Calculated properties

Calculations on a (100) film of ZrPd2Al5 (about 10 Å thick (on the ordered crystal's own axes), with Ga for the outermost Al) with DFT (PBEsol) yield a density of states within about 0.2 eV of the Fermi energy of 0.399 states/eV per atom.